[r²SCAN] anatase (TiO2), initialized in the C2/c phase: energy relative to anatase = 0.000 meV atom⁻¹
[MACE-MPA-0 (machine-learned potential)] stishovite (SiO2) (P42/mnm): energy relative to anatase = -59.75 meV atom⁻¹